First-principles data

Task: estimate the DFT-HSE06 result for Ni on Si's site in 4H-SiC (P63mc) (4H polytype, charge -1, spin 3/2, on the hexagonal site of Si, about C3v symmetry, nucleus: C with 3 Si at 1.85 Å and 1 Ni at 1.98 Å, 1.98 Å from the atom with the most spin, mean of 3 alike).
Answer: carbon-13 contact hyperfine coupling 16.4 MHz, dipolar part of the ¹³C hyperfine interaction, (A∥ − A_iso)/2 5.98 MHz, Voronoi atomic spin population ρ 0.212 electrons, s contribution to the site's PAW-sphere spin magnetisation 0.010 electrons and site-projected net spin of p character (PAW sphere) 0.106 electrons

Q: What does PBEsol on HSE06 geometries give for a vacancy of C in C (Fd-3m) (charge -2, spin 1, about C3v symmetry, nucleus: C with 4 C at 1.53 to 1.55 Å, 2.44 Å from the atom with the most spin, mean of 3 alike) (remark: not a gapped ground state in this method)?
A: The carbon-13 contact hyperfine coupling is 12.3 MHz, the dipolar part of the ¹³C hyperfine interaction, (A∥ − A_iso)/2 is 1.58 MHz and the Voronoi atomic spin population ρ is 0.025 electrons.

Task: estimate the DFT-HSE06 result for a Zn–C defect pair (Zn_Si–C_i) in c-elemental silicon (charge -1, spin 1/2, about C2v symmetry, nucleus: C with 2 Si at 1.79 to 1.80 Å and 1 Zn at 1.94 Å, part of the defect and with the most spin) (remark: a lower, rearranged state exists).
Answer: carbon-13 contact hyperfine coupling 58.8 MHz, dipolar part of the ¹³C hyperfine interaction, (A∥ − A_iso)/2 49.9 MHz, Voronoi atomic spin population ρ 0.591 electrons, s contribution to the site's PAW-sphere spin magnetisation 0.018 electrons and site-projected net spin of p character (PAW sphere) 0.292 electrons

Q: What does DD-PBE0 on HSE06 geometries give for a C–vacancy defect pair (C_Si–Va_N) in β-trisilicon tetranitride (P6_3/m) (charge -2, spin 1/2, on the N site with 3 Si at a mean 1.74 Å, about C1 symmetry, nucleus: C with 2 N at 1.45 to 1.47 Å and 1 Si at 1.97 Å, part of the defect and with the most spin)?
A: The carbon-13 contact hyperfine coupling is 200 MHz, the dipolar part of the ¹³C hyperfine interaction, (A∥ − A_iso)/2 is 73.6 MHz and the Voronoi atomic spin population ρ is 0.696 electrons.

Q: What does PBEsol on HSE06 geometries give for a C–Si defect pair (C_O–Si_Hf) in monoclinic hafnium(IV) oxide (P2_1/c) (charge +1, spin 1/2, on the O site with 4 Hf at a mean 2.20 Å, about C1 symmetry, nucleus: C with 1 O at 1.44 Å, 1 Si at 1.85 Å and 2 Hf at 2.37 to 2.75 Å, part of the defect and with the most spin) (remark: this charge is never the stable one)?
A: The carbon-13 contact hyperfine coupling is 78.9 MHz, the dipolar part of the ¹³C hyperfine interaction, (A∥ − A_iso)/2 is 62.9 MHz and the Voronoi atomic spin population ρ is 0.677 electrons.

Q: What does PBEsol on HSE06 geometries give for a C–vacancy defect pair (C_O–Va_O) in monoclinic zirconium(IV) oxide (P2_1/c) (charge +1, spin 1/2, on the O site with 4 Zr at a mean 2.21 Å and the O site with 3 Zr at a mean 2.09 Å, about C1 symmetry, nucleus: C with 4 Zr at 2.14 to 2.39 Å, part of the defect and with the most spin) (remark: this charge is never the stable one)?
A: The carbon-13 contact hyperfine coupling is 32.7 MHz, the dipolar part of the ¹³C hyperfine interaction, (A∥ − A_iso)/2 is 51.3 MHz and the Voronoi atomic spin population ρ is 0.624 electrons.

Q: What does r2SCAN on HSE06 geometries give for a B–C defect pair (B_Si–C_Si) in low quartz (silicon(IV) oxide) (charge 0, spin 1/2, about C1 symmetry, nucleus: C with 3 O at 1.20 to 1.34 Å, part of the defect, 2.6 Å from the atom with the most spin) (remark: in a test radical the isotropic part was over 25% off the all-electron value)?
A: The carbon-13 contact hyperfine coupling is -0.26 MHz and the dipolar part of the ¹³C hyperfine interaction, (A∥ − A_iso)/2 is 0.98 MHz.